First-principles data

Q: What does GGA-PBEsol give for a neutral H interstitial defect (H_{i}) in BaBr2 (barium dibromide) in No. 157 (supercell size: 27 atoms) (remark: doubtful)?
A: The calculated widest gap near the Fermi level is 1.563 eV.

Q: What does GGA-PBEsol give for Fe2Ir2Mn2AlGa in No. 115?
A: The net magnetic moment is 1.5 μB/atom.

Task: estimate the HSE result for a (010)-oriented surface of Ti2Nb3N5 in No. 12 (8.6 Å thick) (remark: doubtful: it includes the strain energy of another functional's geometry).
Answer: surface energy 1.2 J/m2

Q: What does HSE give for substitutional In on the Zr site (In_{Zr}) in ZrNbNO3 in No. 4 (site fraction 1/4)?
A: The substitution energy is 7.5 eV.

Q: What does GGA-PBEsol give for a neutral Ge self-interstitial (Ge_{i}) in SnGeSi6 in No. 156 (supercell size: 32 atoms)?
A: The density of states within about 0.4 eV of the Fermi level is 0.265 states/eV per atom.

Q: What does GGA-PBEsol give for a neutral Cu interstitial in LuCuZnAs2 in P3m1 (30-atom cell)?
A: The density of states within about 0.4 eV of the Fermi level is 0.174 states/eV per atom.

Task: estimate the HISS result for Rh2Al2Si in No. 164.
Answer: volume 15 Å³/atom

Task: estimate the HSE result for LaSbO4 in C2/c.
Answer: onset of strong absorption (10 per μm) 5.491 eV, reflectance at 589 nm 9.985 %, refractive index at 589 nm 1.924, extinction coefficient at 589 nm 0.000, refractive index at 193 nm 2.247 and extinction coefficient at 193 nm 0.312